Simulation summary

HSE06 ΔSCF on r2SCAN+rVV10 geometries run on clean (110)-oriented In0.5Ga0.5As surface, surface As atom (bonded to 2 Ga and In, and to F of the adsorbate; 0.6 Å below the adsorbate-free surface's top heavy atom) beside reacted XeF2 (split into Xe (with no bond to the surface), F (on Ga) and F (on As)), coverage = 0.69/nm2 (remark: its lab check passed, but had no case like this; the alloy is an ordered stand-in; other products may be lower) finished: core-level As 3d5/2 binding-energy shift (relative to the substrate's own line) = 1.47 eV